Within HSE06, Be on B's site next to C on B's site in h-BN (space group P63/mmc) (at the measured lattice, charge -1, spin 1/2, about Cs symmetry, nucleus: Be with 3 N at 1.55 to 1.56 Å, part of the defect, 2.53 Å from the atom with the most spin) is found to have a smallest-magnitude principal ⁹Be hyperfine value of -0.05 MHz, an intermediate-magnitude principal ⁹Be hyperfine value of 0.18 MHz and a largest in absolute value of the three ⁹Be principal hyperfine couplings of -0.62 MHz.